Calculated properties

Formula; System; Functional; Remark; ²⁹Si A-tensor principal component of least magnitude [MHz]; ²⁹Si hyperfine parameter A_2 (principal values ordered by magnitude) [MHz]; Largest-magnitude principal value of the ²⁹Si hyperfine tensor [MHz]
diamond cubic silicon; Siᵢ–Sn_Si complex, charge +1, spin 1/2, about Cs symmetry, nucleus: Si with 3 Si at 2.33 to 2.34 Å and 1 Sn at 2.53 Å, 4.7 Å from the atom with the most spin; hybrid DFT (HSE06); "this charge is never the stable one; the isotropic part lacks core polarization"; -31.3; -31.3; -36.8